{"compound": "cubic magnesium fluoride", "space_group": "Pa-3", "method": "DFT-r2SCAN", "heat of formation [eV per atom]": -3.78, "experiment": "MgF2 (P42/mnm): formation enthalpy = -263.5 kcal/mol (single crystal, 298 K)"}
{"compound": "NiPt4", "space_group": "I4/m", "system": "(121) surface", "method": "DFT-r2SCAN", "surface energy γ [J/m^2]": 1.67}
{"compound": "tetragonal CuHg2AlS4", "space_group": "I-42m", "method": "DFT-r2SCAN", "computed energy gap [eV]": 0.55}
{"compound": "tetragonal ScNi2Si2 (104) surface", "space_group": "I4/mmm", "system": "spin-paired calculation", "method": "DFT-r2SCAN", "surface energy γ [J/m^2]": 1.76}